Calculated properties

At the GGA-PBEsol level, trigonal TiTa2SiC4 (space group P3m1, #156) shows an elastic constant C33 of 231.1 GPa, an elastic constant C44 of 58.21 GPa, a Poisson's ratio (Voigt–Reuss–Hill average) of 0.361, an isotropic aggregate VP of 5.951 km/s, an isotropic aggregate VS of 2.772 km/s and a Debye temperature ΘD from the average sound velocity of 398.4 K.

At the GGA-PBEsol level, hexagonal Zr5HfSe6 (space group P-62m, #189) shows an elastic constant C33 of 193.7 GPa, an elastic constant C44 of 67.54 GPa, a Poisson's ratio (Voigt–Reuss–Hill average) of 0.336, an isotropic aggregate VP of 4.803 km/s, an isotropic aggregate VS of 2.385 km/s and a Debye temperature ΘD from the average sound velocity of 284.8 K.

At the GGA-PBEsol level, rhombohedral PtRaCl6 (space group R-3m, #166) shows an elastic constant C33 of 71.51 GPa, an elastic constant C44 of 14.84 GPa, a Poisson's ratio (Voigt–Reuss–Hill average) of 0.306, an isotropic aggregate VP of 2.748 km/s, an isotropic aggregate VS of 1.452 km/s and a Debye temperature ΘD from the average sound velocity of 163.8 K.

According to r²SCAN, tetragonal Rh2SrSi2 (space group I4/mmm, #139) has an elastic constant C33 of 84.48 GPa, an elastic constant C44 of 77.74 GPa, a maximum phonon frequency at Γ (simulation cell) of 361.4 cm⁻¹, a Poisson's ratio (Voigt–Reuss–Hill average) of 0.191, an isotropic aggregate VP of 5.386 km/s and an isotropic aggregate VS of 3.330 km/s.

At the r²SCAN level, rhombohedral GaIn6As7 (space group R3, #146) (cell parameters taken from In6GaP7) shows an elastic constant C33 of 150.6 GPa, an elastic constant C44 of 26.70 GPa, a Poisson's ratio (Voigt–Reuss–Hill average) of 0.352, an isotropic aggregate VP of 4.683 km/s, an isotropic aggregate VS of 2.238 km/s and a Debye temperature ΘD from the average sound velocity of 256.7 K.

At the r²SCAN level, SrNiBr6 (space group R-3) shows an elastic constant C33 of 42.33 GPa and an elastic constant C44 of 10.36 GPa.

At the GGA-PBEsol level, Pt2Au3 (space group I4/mmm) shows an elastic constant C33 of 246.2 GPa, an elastic constant C44 of 54.17 GPa, a Poisson's ratio (Voigt–Reuss–Hill average) of 0.411, an isotropic aggregate VP of 3.655 km/s, an isotropic aggregate VS of 1.418 km/s and a Debye temperature ΘD from the average sound velocity of 189.4 K.

At the HSE06 level, rhombohedral SnMo3Nb3Ge (space group R3, #146) shows an elastic constant C33 of 348.6 GPa, an elastic constant C44 of 127.0 GPa, a Poisson's ratio (Voigt–Reuss–Hill average) of 0.280, an isotropic aggregate VP of 6.241 km/s, an isotropic aggregate VS of 3.450 km/s and a Debye temperature ΘD from the average sound velocity of 449.6 K.

According to r²SCAN, trigonal TiNb2GeC4 (space group P3m1, #156) has an elastic constant C33 of 214.6 GPa, an elastic constant C44 of 64.25 GPa, a Poisson's ratio (Voigt–Reuss–Hill average) of 0.352, an isotropic aggregate VP of 6.947 km/s, an isotropic aggregate VS of 3.324 km/s and a Debye temperature ΘD from the average sound velocity of 468.8 K.

At the GGA-PBEsol level, CaAl2As2 (space group P63/mmc) shows an elastic constant C33 of 111.8 GPa, an elastic constant C44 of 36.94 GPa, a Poisson's ratio (Voigt–Reuss–Hill average) of 0.233, an isotropic aggregate VP of 5.723 km/s, an isotropic aggregate VS of 3.375 km/s and a Debye temperature ΘD from the average sound velocity of 392.1 K.

According to r²SCAN, trigonal Ti2SiMoC4 (space group P3m1, #156) has an elastic constant C33 of 350.6 GPa, an elastic constant C44 of 43.93 GPa, a Poisson's ratio (Voigt–Reuss–Hill average) of 0.347, an isotropic aggregate VP of 7.956 km/s, an isotropic aggregate VS of 3.848 km/s and a Debye temperature ΘD from the average sound velocity of 557.7 K.

According to GGA-PBEsol, tetragonal ordered Ba0.5Sr0.5InAlTe4 (space group P422, #89) has an elastic constant C33 of 57.31 GPa, an elastic constant C44 of 12.61 GPa, a Poisson's ratio (Voigt–Reuss–Hill average) of 0.261, an isotropic aggregate VP of 2.856 km/s, an isotropic aggregate VS of 1.625 km/s and a Debye temperature ΘD from the average sound velocity of 164.7 K.

According to r²SCAN+D3(BJ), trigonal ZrTeSe (space group P-3m1, #164) (cell parameters taken from PdTeSe) has an elastic constant C33 of 197.7 GPa, an elastic constant C44 of 84.65 GPa and a Poisson's ratio (Voigt–Reuss–Hill average) of 0.357.

According to r²SCAN, trigonal RhLiSe2 (space group P-3m1, #164) (under 4 GPa pressure) has an elastic constant C33 of 86.18 GPa, an elastic constant C44 of 43.41 GPa, a Poisson's ratio (Voigt–Reuss–Hill average) of 0.277, an isotropic aggregate VP of 4.618 km/s, an isotropic aggregate VS of 2.563 km/s and a Debye temperature ΘD from the average sound velocity of 329.7 K.

At the GGA-PBEsol level, rhombohedral TiMgN2 (space group R-3m, #166) shows an elastic constant C33 of 427.1 GPa, an elastic constant C44 of 134.4 GPa, a Poisson's ratio (Voigt–Reuss–Hill average) of 0.194, an isotropic aggregate VP of 10.02 km/s, an isotropic aggregate VS of 6.174 km/s and a Debye temperature ΘD from the average sound velocity of 951.7 K.

According to GGA-PBEsol, hexagonal Lu3O (space group P6_3/mcm, #193) has an elastic constant C33 of 150.7 GPa, an elastic constant C44 of 53.03 GPa, a Poisson's ratio (Voigt–Reuss–Hill average) of 0.239, an isotropic aggregate VP of 3.598 km/s, an isotropic aggregate VS of 2.106 km/s and a Debye temperature ΘD from the average sound velocity of 253.1 K.

According to HSE06, tetragonal Ga3Co4Mg (space group P4/mmm, #123) has an elastic constant C33 of 303.0 GPa, an elastic constant C44 of 127.1 GPa, a Poisson's ratio (Voigt–Reuss–Hill average) of 0.235, an isotropic aggregate VP of 6.298 km/s, an isotropic aggregate VS of 3.706 km/s and a Debye temperature ΘD from the average sound velocity of 538.5 K.

According to GGA-PBEsol, HfPd2O6 (space group P-31m) has an elastic constant C33 of 232.4 GPa, an elastic constant C44 of 136.5 GPa, a Poisson's ratio (Voigt–Reuss–Hill average) of 0.315, an isotropic aggregate VP of 6.506 km/s, an isotropic aggregate VS of 3.382 km/s and a Debye temperature ΘD from the average sound velocity of 504.5 K.

At the GGA-PBEsol level, tetragonal BiY2O2 (space group I4/mmm, #139) shows an elastic constant C33 of 114.9 GPa, an elastic constant C44 of 24.78 GPa, a Poisson's ratio (Voigt–Reuss–Hill average) of 0.285, an isotropic aggregate VP of 4.220 km/s, an isotropic aggregate VS of 2.314 km/s and a Debye temperature ΘD from the average sound velocity of 284.7 K. Measurements on BiY2O2 (I4/mmm) find a Debye temperature of 256 K (polycrystal, calorimetric, nominal x = 1.6 sample, low-temperature fit, specific heat).

According to GGA-PBEsol, tetragonal strontium hydride fluoride (space group P4/nmm, #129) has an elastic constant C33 of 93.02 GPa, an elastic constant C44 of 28.80 GPa, a Poisson's ratio (Voigt–Reuss–Hill average) of 0.259, an isotropic aggregate VP of 5.015 km/s, an isotropic aggregate VS of 2.861 km/s and a Debye temperature ΘD from the average sound velocity of 374.7 K.

According to GGA-PBEsol, Zr2V4TaMoGe4 (space group I4mm) (on the lattice of Zr2Ti4TaMoGe4) has an elastic constant C33 of 262.0 GPa, an elastic constant C44 of 76.72 GPa, a Poisson's ratio (Voigt–Reuss–Hill average) of 0.315, an isotropic aggregate VP of 5.184 km/s, an isotropic aggregate VS of 2.694 km/s and a Debye temperature ΘD from the average sound velocity of 352.9 K.

According to GGA-PBEsol, IrPtAg2Al4 (space group P4mm) has an elastic constant C33 of 150.8 GPa, an elastic constant C44 of 42.36 GPa, a Poisson's ratio (Voigt–Reuss–Hill average) of 0.365, an isotropic aggregate VP of 4.476 km/s, an isotropic aggregate VS of 2.064 km/s and a Debye temperature ΘD from the average sound velocity of 281.0 K.

According to r²SCAN, NaBaAgSnS4 (space group I-4) has an elastic constant C33 of 48.21 GPa, an elastic constant C44 of 15.31 GPa, a Poisson's ratio (Voigt–Reuss–Hill average) of 0.342, an isotropic aggregate VP of 3.790 km/s, an isotropic aggregate VS of 1.858 km/s and a Debye temperature ΘD from the average sound velocity of 209.9 K.

At the HSEsol level, tetragonal Ga4Ta2Sc (space group I4/mmm, #139) shows an elastic constant C33 of 304.6 GPa, an elastic constant C44 of 78.27 GPa, a Poisson's ratio (Voigt–Reuss–Hill average) of 0.247, an isotropic aggregate VP of 5.218 km/s, an isotropic aggregate VS of 3.023 km/s and a Debye temperature ΘD from the average sound velocity of 390.1 K.